{"compound": "Ba3Y2O6", "space_group": "I4/mmm, No. 139", "method": "r2SCAN", "electron effective mass [m_0]": 1.30}
{"compound": "Zn2SiO4-III", "space_group": "Pnma", "method": "r2SCAN+rVV10", "electron effective mass [m_0]": 0.38}
{"compound": "Cd2GeO4", "space_group": "Pnma, No. 62", "measured": "Cd2GeO4 (amorphous): electron mass 0.33 m_e", "method": "HSE06 with spin-orbit coupling where it matters, over all directions", "electron effective mass [m_0]": 0.32}
{"compound": "BiAsO4", "space_group": "I41/a", "method": "HSE06 with spin-orbit coupling where it matters, over all directions", "electron effective mass [m_0]": 0.70}
{"compound": "Ti2SnO6", "space_group": "P42/mnm", "method": "HSE06 with spin-orbit coupling where it matters, over all directions", "electron effective mass [m_0]": 1.16}
{"compound": "Ga7AlO12", "space_group": "P-1", "method": "r2SCAN+rVV10", "electron effective mass [m_0]": 0.29}
{"compound": "pyroxene-type BiGaO3", "method": "HSE06 with spin-orbit coupling where it matters, over all directions", "electron effective mass [m_0]": 0.39}
{"compound": "thortveitite-type In2Si2O7", "system": "carriers: electrons", "method": "HSE06 with spin-orbit coupling where it matters, over all directions", "electron effective mass [m_0]": 0.39}
{"compound": "BaZn2O3", "space_group": "Cmc21", "method": "HSE06 with spin-orbit coupling where it matters, over all directions", "electron effective mass [m_0]": 0.34}
{"compound": "double perovskite Sr2InTaO6", "method": "HSE06 with spin-orbit coupling where it matters, over all directions", "electron effective mass [m_0]": 0.79}
{"compound": "SrGe2O5", "space_group": "Cmce, No. 64", "method": "HSE06 with spin-orbit coupling where it matters, over all directions", "electron effective mass [m_0]": 0.32}
{"compound": "spinel Ag2MoO4", "method": "HSE06 with spin-orbit coupling where it matters, over all directions", "electron effective mass [m_0]": 1.07}
{"compound": "Cu2B2Se3S", "space_group": "C2, No. 5", "method": "r2SCAN, without spin-orbit coupling, over all directions", "electron effective mass [m_0]": 0.45}
{"compound": "MgIn2N2", "space_group": "R-3m, No. 166", "system": "carriers: electrons", "method": "HSE06 with spin-orbit coupling where it matters, over all directions", "electron effective mass [m_0]": 0.12}
{"compound": "RbScO2", "space_group": "P6_3/mmc, No. 194", "method": "r2SCAN, without spin-orbit coupling, over all directions", "electron effective mass [m_0]": 0.69}
{"compound": "ordered Ga0.5Al0.5Sb", "space_group": "R3m, No. 160", "system": "carriers: electrons", "method": "HSE06 with spin-orbit coupling where it matters, over all directions", "electron effective mass [m_0]": 0.08}